Compound  Case  Functional  Remark  Result
aqueous reaction GeF$_3$-OSi(OH)$_3$ + HF (Ge–O cleavage, Ge silicate cluster model)  microsolvated by 3 extra waters, 1 mol/L etchant, associative route  LC-ωPBE-D3(BJ)/SMD//B3LYP-D4  this method missed its lab check; in ωB97M-V/SMD it lies below a neighboring minimum, so is no barrier from that side  Gibbs energy ΔG of transition state 3 (hydrogen transfer step) with respect to infinitely separated reactants at 25 °C -48.0 kJ/mol
Ga-Sb bond breaking by HCl(aq) in GaSb modeled as a GaCl$_2$(H$_2$O)-SbH$_2$ cluster  3 additional explicit water molecules, 1 M preassociated etchant, incoming ligand binds to the metal first  LC-ωPBE-D3(BJ)/SMD//B3LYP-D4  this method missed its lab check; the vibrations don't confirm a saddle; includes the metal's uptake of water; the metal may hold too few waters  TS3 free energy vs. free reactants (Ga-Sb bond rupture, 25 °C) 28.7 kJ/mol
HF$_2$⁻-induced rupture of the Si–Si bond in the model SiGe cluster SiF$_3$-Si(SiH$_3$)(GeH$_3$)$_2$ in water  microsolvated by 3 extra waters, 1 mol/L etchant, associative route  PBE0-D3(BJ)/SMD//B3LYP-D4  this method missed its lab check; the vibrations don't confirm a saddle  G(TS3) − G(separated reactants), Si–Si breaks, 25 °C 27.5 kJ/mol
the aqueous cleavage of the Si-As bond of SiF3-AsH2 (a cluster model of arsenic-doped silicon) by OH⁻  3 further explicit waters, etchant at 1 mol/L, associative path  ωB97M-V/C-PCM//B3LYP-D4  this method missed its lab check; in ωB97M-V/SMD it lies below a neighboring minimum, so is no barrier from that side  Gibbs energy ΔG of transition state 3 (hydrogen transfer step) with respect to infinitely separated reactants at 25 °C -52.1 kJ/mol; free energy of the H-transfer transition state TS4 relative to the isolated reactants at 25 °C -42.1 kJ/mol